First-principles data

When [Ge(C₃H₄O₃)(OH)₄]2- in aqueous media (octahedral, singlet, ligand bound by 1 alcohol O and 1 carboxyl O; ligand, in any protonation state: L-lactate) is calculated with ωB97M-V/SMD//B3LYP-D4 with no outer waters, the Wiberg bond order from Ge to the ligand's alcohol O is 0.54, the Wiberg bond order from Ge to the ligand's carboxyl O is 0.37, the lowest Wiberg bond order from Ge to hydroxide is 0.55 and the highest Wiberg bond order from Ge to hydroxide is 0.59.